A Ga atom (bonded to 4 O at 1.82 to 1.89 Å) (the lower in coupling of 2 such) in low-density a-InGaZnO4 (ρ = 5.24 g/cm³) (defect-free, quenched sample 4) was studied in r2SCAN with semicore states (remark: such values missed their lab check; a learned potential made the glass), where its C_Q(⁷¹Ga) equals 13.4 MHz.